Simulation summary

DFT (PBEsol) predicts that a (1 1 0)-oriented surface of Pd4P in I4_1/a, no. 88 (5.4 Å thick film) has a surface energy γ of 1.54 J m-2.

r2SCAN+D3(BJ)-ATM gives a (1 0 0)-oriented surface of TaMg2N3 in Cmc2_1, no. 36 (15.2 Å thick film) a surface energy γ of 1.50 J m-2.

vdW-DF-C09 gives a (1 0 0)-oriented surface of PdCo2Si2 in P4/mbm, no. 127 (9.9 Å thick film) (remark: doubtful: it includes the strain energy of another functional's geometry) a surface energy γ of 2.79 J m-2.

PBEsol+D3(BJ) gives the (10-10) surface of In2S3 in R-3c (5.7 Å film) (remark: doubtful: it includes the strain energy of another functional's geometry) a surface energy γ of 0.76 J m-2.

HSE06 hybrid DFT gives a (1 1 0)-oriented surface of Ni2P2O7 in C2/m, no. 12 (14.9 Å thick film) (remark: not the ground state) a surface energy γ of 0.44 J m-2.

vdW-DF-cx predicts that a (0 1 0)-oriented surface of Al3Ag4 in Cm, no. 8 (4.4 Å thick film) (remark: doubtful: it includes the strain energy of another functional's geometry) has a surface energy γ of 1.34 J m-2.

DFT (PBEsol) gives a (1 1 0)-oriented surface of Cu2FeSc8 in C2/m, no. 12 (4.5 Å thick film) a surface energy γ of 1.34 J m-2.

r2SCAN meta-GGA gives a (1 0 0)-oriented surface of MoTa4 in I4/m, no. 87 (10.9 Å thick film) a surface energy γ of 3.04 J m-2.

r2SCAN meta-GGA predicts that the (11-20) surface of Pb2CdTe3 in P-3m1 (11.1 Å film) has a surface energy γ of 0.30 J m-2.

HSE06 hybrid DFT predicts that the (110) surface of SrScCuSeTe2 in Cmcm (4.0 Å film) has a surface energy γ of 0.52 J m-2.

r2SCAN meta-GGA gives a (1 0 0)-oriented surface of rutile VO2 in P4_2/mnm, no. 136 (6.8 Å thick film) a surface energy γ of 0.84 J m-2.

r2SCAN meta-GGA predicts that a (1 1 0)-oriented surface of Y8Ca in I4/mmm, no. 139 (22.6 Å thick film) has a surface energy γ of 1.08 J m-2.